With GFN1-xTB (tight binding), we obtain for tungsten disulfide (WS2) in P6_3/mmc, No. 194 (-1.5% [1-100] uniaxial strain) (remark: doubtful) a mean electron mass of 0.82 m_e.
Calculations on Ga6AsN5 in P31m, No. 157 with PBE yield a mean electron mass of 0.11 m_e.
With LDA, we obtain for the lithium iron cobalt oxide Li2FeCoO4 in P2/m, No. 10 (remark: doubtful: it includes the strain energy of another functional's geometry) an energy relative to the C2/m structure of -6.19 meV/atom.
With SevenNet-0 (machine-learned potential), we obtain for the indium gallium antimonide In2GaSb3 in Imm2, No. 44 an elastic Debye temperature of 160.8 K.
Calculations on cubic perovskite CaNbO3 with PBE yield a bulk modulus of 178 GPa.
Calculations on cubic BaF2 in Fm-3m with LDA yield a lowest optical phonon at the zone centre (negative if imaginary) of 203.6 cm⁻¹ and a mean electronic relative permittivity of 2.458. Measurements on it find an electronic permittivity of 2.1.
With PBEsol, we obtain for Fe3C in Pnma (+1.5% biaxial strain in the (100) plane, other dimensions held) a mean distance to the nearest neighbour of 1.960 Å, a shortest distance from Fe to its first shell of neighbours of 1.947 Å and a longest distance from Fe to its first shell of neighbours of 1.979 Å.
Calculations on an ultrathin sheet of W2Mo2Se3STe4 (+1.5% in-plane biaxial strain) with PBEsol (remark: doubtful) yield an ionization energy of 5.48 eV.